crystal & symmetry & functional & linear dichroism of the S K edge [Mb] & depth of the S K edge's first peak under the conduction band by the Bethe-Salpeter equation [eV] \\
\hline
(SF3)(BF4) & P213 & BSE on r²SCAN & 0.00 & 7.6 \\
rhombohedral SiS$_2$F$_{12}$ & R$\bar{3}$, no. 148 & BSE on r²SCAN & 2.21 & 7.3 \\